DFT results

In the lab, Fe (α (bcc), Im-3m) shows a mean surface energy of 2.2 J/m². At the GGA-PBEsol level, the (001) surface of Fe [Im-3m] (13.8 Å film) (remark: doubtful: it includes the strain energy of another functional's geometry) shows a surface energy of 3.43 J/m2. According to r2SCAN meta-GGA, a (100)-oriented C11b Zr$_2$Pd surface (t$_{film}$ = 5.0 Å) (remark: doubtful: it includes the strain energy of another functional's geometry) has a surface energy of 2.04 J/m2.